According to hybrid DFT (HSE06), trigonal Bi₂Ge₂Te₅ has a calculated smallest valence-to-conduction band separation at the same k-point of 1.09 eV.
According to hybrid DFT (HSE06), Hg3SeS2 in Imm2 has a calculated smallest valence-to-conduction band separation at the same k-point of 0.12 eV, a calculated density of 7.61 g cm⁻³ and an E_compound − E_competing phases of 3 meV per atom.